According to ωB97M-V/C-PCM//B3LYP-D4, HBr attack on a GaCl2(H2O)-AsH2 cluster representing GaAs with Ga–As bond rupture in aqueous medium (3 further explicit waters, etchant at 1 mol/L, its parts already together, a path on which the metal first binds the new group) (remark: this method missed its lab check; in ωB97M-V/SMD it lies below a neighboring minimum, so is no barrier from that side; includes the metal's uptake of water; the metal may hold too few waters) has a G(TS3, Ga-As breaking) − ΣG(isolated reactants) at 25 °C of -5.0 kJ/mol.
At the ωB97M-V/SMD//B3LYP-D4 level, SiF-Si bond cleavage on model Si(100) (under the dimer of a Si9 cage, H caps, etchant: HF2⁻, solvent: water) (3 further explicit waters, etchant at 1 mol/L, associative path) (remark: this method missed its lab check; no saddle was found, so a constrained structure stands in for it) shows a relative Gibbs energy of TS3 at 25 °C (Si-F bond formation and H transfer, separated reactants = 0) of 65.3 kJ/mol.
According to ωB97M-V/SMD//B3LYP-D4, the aqueous cleavage of the Si-O bond of Si(OSiH3)2F-OSiH3 (a cluster model of SiO2) by water (helped by H2PO4⁻) (3 further explicit waters, etchant at 1 mol/L, associative path) (remark: this method missed its lab check; in ωB97M-V/SMD it lies below a neighboring minimum, so is no barrier from that side) has a Gibbs free energy of TS3 (H transfer) relative to the separated reactants at 25 °C of 41.6 kJ/mol.
At the LC-ωPBE-D3(BJ)/SMD//B3LYP-D4 level, aqueous Si–N bond cleavage by F⁻ at a SiF-NH corner site of the Si4(NH)6 cage model of silicon nitride (other corners H-terminated) (3 further explicit waters, etchant at 1 mol/L, associative path) (remark: this method missed its lab check; in ωB97M-V/SMD it lies below a neighboring minimum, so is no barrier from that side) shows a G(TS3, Si-N breaking) − ΣG(isolated reactants) at 25 °C of 46.1 kJ/mol.
According to ωB97M-V/SMD//B3LYP-D4, the aqueous silicon nitride etch step in which water breaks the Si-N bond of the model cluster Si(NHSiH3)3-NH2 with the help of ethylene diamine (3 further explicit waters, etchant at 1 mol/L, associative path) (remark: this method missed its lab check; in ωB97M-V/SMD it lies below a neighboring minimum, so is no barrier from that side) has a G(TS3, Si-N breaking) − ΣG(isolated reactants) at 25 °C of 12.8 kJ/mol.
According to PBE0-D3(BJ)/SMD//B3LYP-D4, the aqueous cleavage of the Sb-O bond of Sb(OH)2-OSb(OH)2 (a cluster model of the native oxide of a III-V compound of Sb) by HF (3 further explicit waters, etchant at 1 mol/L, associative path) (remark: this method missed its lab check; no saddle was found, so a constrained structure stands in for it) has a G(TS3, Sb-O breaking) − ΣG(isolated reactants) at 25 °C of 5.6 kJ/mol.
According to PBE0-D3(BJ)/SMD//B3LYP-D4, the aqueous cleavage of the Si-N bond of Si(NH2)2F-NH2 (a cluster model of silicon nitride) by water (helped by H3PO4) (3 further explicit waters, etchant at 1 mol/L, associative path) (remark: this method missed its lab check) has a free energy of the third transition state (2 hydrogen transfers) relative to the isolated reactants at 25 °C of -47.5 kJ/mol, a free energy of the adduct INT4 relative to the isolated reactants at 25 °C of -52.1 kJ/mol, a Gibbs energy of the fourth transition state relative to the separated reactants (Si-O forms and H transfer, 25 °C) of -23.7 kJ/mol, a relative Gibbs energy of intermediate 5 (adduct, 25 °C, separated reactants = 0) of -105.3 kJ/mol, a free-energy difference at 25 °C (fifth transition state, with Si–N cleavage, minus separated reactants) of -61.4 kJ/mol and a free energy of the product complex with respect to the isolated reactants at 25 °C of -110.0 kJ/mol.
According to ωB97M-V/C-PCM//B3LYP-D4, the aqueous cleavage of the Si-O bond of Si(OSiH3)2(OH)-OSiH3 (a cluster model of SiO2) by HF with H3O⁺ (3 further explicit waters, etchant at 1 mol/L, its parts already together, associative path) (remark: this method missed its lab check; in ωB97M-V/SMD it lies below a neighboring minimum, so is no barrier from that side) has a G(TS3, Si-O breaking) − ΣG(isolated reactants) at 25 °C of 37.4 kJ/mol.
At the PBE0-D3(BJ)/SMD//B3LYP-D4 level, the aqueous cleavage of the Sb-O bond of Sb(OH)2-OSb(OH)2 (a cluster model of the native oxide of a III-V compound of Sb) by HF2⁻ (3 further explicit waters, etchant at 1 mol/L, associative path) (remark: this method missed its lab check; no saddle was found, so a constrained structure stands in for it) shows a G(TS3, Sb-O breaking) − ΣG(isolated reactants) at 25 °C of 17.6 kJ/mol.
According to ωB97M-V/C-PCM//B3LYP-D4, the aqueous cleavage of the Si-O bond of Si(CH3)(OH)2-OH (a cluster model of a low-k organosilicate) by HF2⁻ (3 further explicit waters, etchant at 1 mol/L, associative path) (remark: this method missed its lab check) has a G(TS3, Si-O breaking) − ΣG(isolated reactants) at 25 °C of 39.8 kJ/mol and a free energy of the product complex with respect to the isolated reactants at 25 °C of 2.6 kJ/mol.
At the PBE0-D3(BJ)/SMD//B3LYP-D4 level, the Si-N cleavage reaction in silicon nitride wet etching by aqueous H2F3⁻ (model cluster Si(NHSiH3)2F-NHSiH3) (3 further explicit waters, etchant at 1 mol/L, associative path) (remark: this method missed its lab check) shows a G(TS3, Si-N breaking) − ΣG(isolated reactants) at 25 °C of 22.0 kJ/mol and a free energy of the product complex with respect to the isolated reactants at 25 °C of -47.8 kJ/mol.
According to r²SCAN-D4/SMD//B3LYP-D4, the aqueous cleavage of the Si-N bond of Si(SiH3)(NH2)2-NHSiH3 (a cluster model of silicon-rich nitride) by water (3 further explicit waters, in pure water, associative path) (remark: this method missed its lab check; in ωB97M-V/SMD it lies below a neighboring minimum, so is no barrier from that side) has a Gibbs free energy of TS3 (H transfer) relative to the separated reactants at 25 °C of 11.4 kJ/mol.